Simulation summary

Crystal, Space group, Case, Method, Result
trigonal SrSn2Se3, P-3m1, "chlorine substituting for selenium (next to 6 Sn), substituted fraction x = 1/12", r2SCAN, lattice constant a 4.398 Å; lattice constant c 10.41 Å; mean distance from the doped site to its 6 nearest neighbours 3.106 Å; change in volume per atom 0.720 %
Ge2C, I-4m2, "N substituting for C, 10% N", r2SCAN, lattice constant a 3.496 Å; lattice constant c 14.88 Å; mean distance from the doped site to its 4 nearest neighbours 2.090 Å; change in volume per atom 0.494 %